[PBE] GaScAl2O6 (space group R3), Ge substituting for Sc, 1 in 4: total spin magnetic moment of the cell = 1 μ_B, largest on-site spin moment = 0.666 μ_B
[r²SCAN] Li2GeTeO6 (space group R3), neutral V_Te center, 40-atom simulation cell: total spin magnetic moment of the cell = 6 μ_B, largest on-site spin moment = 0.690 μ_B
[PBEsol] InSbSe2Te, Sn_Sb center in a sheet, 14.3% Sn substitution (remark: doubtful): total spin magnetic moment of the cell = 0.394 μ_B, largest on-site spin moment = 0.035 μ_B
[mBJ] ordered AlP0.25As0.5Sb0.25 (space group R3m), Si_Sb center, 1-in-4 replacement (remark: doubtful: the moment doesn't fit the electron count, so bands are partly filled on this k-mesh): total spin magnetic moment of the cell = 0.555 μ_B, largest on-site spin moment = 0.059 μ_B
[LAK] Mg2ZnO3 (space group P-6m2), Au_Mg center (site 3 of 3), 1-in-16 replacement: total spin magnetic moment of the cell = 1 μ_B, largest on-site spin moment = 0.485 μ_B
[HSE03] ordered In0.25Ga0.25Al0.5N (space group P-42m), Sn_In center, 1-in-4 replacement (remark: doubtful): total spin magnetic moment of the cell = 0.008 μ_B, largest on-site spin moment = 0.000 μ_B
[PBE+D3] Li5SbO5 (space group C2/m), neutral H_i center, 44-atom simulation cell (remark: doubtful: the moment doesn't fit the electron count, so bands are partly filled on this k-mesh): total spin magnetic moment of the cell = 0.778 μ_B, largest on-site spin moment = 0.406 μ_B
[PBEsol] Ba2SnTiO6 (space group Amm2), neutral Ti-on-Ba antisite, 30-atom cell (remark: doubtful: the moment doesn't fit the electron count, so bands are partly filled on this k-mesh): total spin magnetic moment of the cell = 1.5 μ_B, largest on-site spin moment = 0.612 μ_B